First-principles data

r²SCAN run on Sr₂AsBr (#166) finished: heat of formation = -1.90 eV atom⁻¹
HSE run on tetragonal scheelite BVO, +1% (001) biaxial strain finished: theoretical smallest direct gap = 3.389 eV
AM05 run on Tl₂CdGeS₄ (#121) finished: theoretical smallest direct gap = 0.843 eV
r²SCAN run on GaAl₂As₃ (#119), +2.4% (110) biaxial strain (remark: without LO-TO splitting) finished: ω_max(Γ) = 386 1/cm